First-principles data

compound; case; method; cleavage energy [J/m²]
2H-GaS; free-standing 2D crystal, 2-layer stack; PET-MAD-S 1.6+D3(BJ) (machine-learned potential); 0.3